DFT results

crystal	space group	method	remark	energy of mixing from V2MoSi and Nb2MoSi in the P42/mmc structure [meV/atom]
NbV3Mo2Si2	Pmm2	optB88-vdW	doubtful: it includes the strain energy of another functional's geometry	15.35